Computed values

We ran HSE06 ΔSCF on r2SCAN+rVV10 geometries on a C atom (in C12H34N4Zr; bonded to 3 H and C; C-C 1.53 Å; one of 3 alike) of reacted Zr(NEtMe)4 (turned into C12H34N4Zr (with H2 from the slab, on O)) on (101)-oriented α-cristobalite SiO2 with a single-silanol surface concentration of 4.9 × 10¹⁴ cm⁻² (coverage 0.61 per nm²) (remark: not checked against measurements; other products may be lower) and found that its core-level C 1s binding-energy shift (relative to C bonded to 3 H and C in gaseous Zr(NEtMe)4) is 1.01 eV.